Computed values

We ran DFT (r2SCAN) on a sulfur–vacancy defect pair (SO–VSi) in α-quartz silicon(IV) oxide (charge state +2) (remark: such values missed their lab check; an unsure alignment) and found that its initial-state O 1s core-level binding energy shift relative to the pristine crystal for an atom 2.1 Å from the defect center is 3.45 eV, its initial-state O 1s core-level binding energy shift relative to the pristine crystal for an atom 2.3 Å from the defect center is 3.34 eV, its initial-state O 1s core-level binding energy shift relative to the pristine crystal for an atom 2.6 Å from the defect center is 1.77 eV, its initial-state Si 2p core-level binding energy shift relative to the pristine crystal for an atom 2.8 Å from the defect center is 2.30 eV, its mean initial-state O 1s binding energy shift of 2 atoms at 2.9 Å from the defect centre, relative to the pristine crystal is 1.85 eV and its initial-state O 1s core-level binding energy shift relative to the pristine crystal for an atom 3.0 Å from the defect center is 3.29 eV.
When a fluorine–gallium defect pair (FO–GaIn) in bixbyite diindium trioxide (net charge +1, at the In lattice position having 6 O atoms 2.13 to 2.23 Å away) is calculated with DFT (r2SCAN) (remark: such values missed their lab check), the initial-state O 1s core-level binding-energy shift relative to the perfect crystal (single atom 2.0 Å from the defect center, lower value of the 2 inequivalent sites at that distance) is 0.52 eV, the initial-state O 1s core-level binding energy shift relative to the pristine crystal for an atom 2.0 Å from the defect center (higher value of 2 inequivalent site types at that distance) is 0.61 eV, the initial-state O 1s core-level binding energy shift relative to the pristine crystal for an atom 2.1 Å from the defect center is 0.57 eV, the initial-state O 1s core-level binding energy shift relative to the pristine crystal for an atom 2.8 Å from the defect center is 0.34 eV, the initial-state O 1s core-level binding energy shift relative to the pristine crystal for an atom 3.2 Å from the defect center is 0.40 eV and the initial-state O 1s core-level binding energy shift relative to the pristine crystal for an atom 3.3 Å from the defect center is 0.49 eV.